First-principles data

We ran r2SCAN+rVV10//rev-vdW-DF2 on CH<sub>3</sub>CH(ads) → CH<sub>2</sub>CH(ads) + H(ads) on the Ru(10-11) surface (remark: not checked against measurements) and found that its reaction energy (each species adsorbed separately) is -0.35 eV. We ran rev-vdW-DF2//r2SCAN+rVV10 on the reaction Mo(NtBu)2(NMe2)2 → Mo(NtBu)2(NMe2)* + NMe2* (Mo(NtBu)2(NMe2)2 = bis(tert-butylimido)bis(dimethylamido)molybdenum) at a full inhibitor layer of 3-hexyne (bound by hexyne → C6H9* + ½ H2; 3.3 per nm²), less one molecule per cell, on bare Mo(110) slab (simulation cell cross-section 1.54 nm²) (remark: not checked against measurements; a product has no bond to the surface, and might desorb) and found that its reaction energy (from the separated reactants to the adsorbed products) is 0.06 eV.